DFT results

Within r²SCAN + SOC, KMoO2(AsO4) [Pnma] is found to have a r2SCAN E<sub>g</sub> w/ SOC of 3.08 eV.
Within HSE06, MnZr<sub>2</sub>TaO<sub>8</sub> [C2/m, no. 12] is found to have a largest sphere-integrated Mn moment magnitude of 3.40 Bohr magnetons.